formula; symmetry; method; result
Sc8CO4N3; R-3m; r2SCAN; "mean net atomic charge of Sc from Bader analysis 1.78 e; mean net atomic charge of C from Bader analysis -2.21 e; mean net atomic charge of O from Bader analysis -1.53 e; mean net atomic charge of N from Bader analysis -1.96 e"
NbV3W2; Cmmm; r2SCAN; "mean net atomic charge of Nb from Bader analysis 0.11 e; mean net atomic charge of V from Bader analysis 0.57 e; mean net atomic charge of W from Bader analysis -0.92 e"